- 4H-SiC, carbon-vacancy pair (CSi–VSi), Si h site and Si k site, spin polarization 0 μB at q=0, 1 μB at q=-1, metastable atomic arrangement at q=-1: HISS (remark: the spin is unsure; may be a broken-symmetry spin state; such values missed their lab check) Eem for electron capture at q = 0 (vertical, if radiative) 1.26 eV, E_abs for electron photoemission to the conduction band from q = -1 (vertical) 2.10 eV, vertical emission energy for radiative capture of a hole by the defect in charge state -1 1.58 eV, vertical valence-band-to-defect transition energy, initial charge 0 2.42 eV
- w-AlN, magnesium-hydrogen pair (Mg_Al–H_i), spin-polarized, total moment 1 μB at charge state +1 and 0 μB at charge state 0: DFT (r2SCAN) (remark: one charge would lose its carrier to a band; such energies were too low in their lab check) Eem for electron capture at q = +1 (vertical, if radiative) 4.74 eV, vertical valence-band-to-defect transition energy, initial charge +1 0.17 eV
- monoclinic HfO2, silicon-vacancy pair (SiHf–VO), O site, CN = 3 (Hf), d_avg = 2.08 Å, M = 1 μB (q = +1), 0 μB (q = 0), metastable at q = +1: hybrid DFT (HSE06) (remark: one charge is never the lowest (negative U); such energies were too low in their lab check) Eem for electron capture at q = +1 (vertical, if radiative) 0.83 eV, E_abs for electron photoemission to the conduction band from q = 0 (vertical) 3.83 eV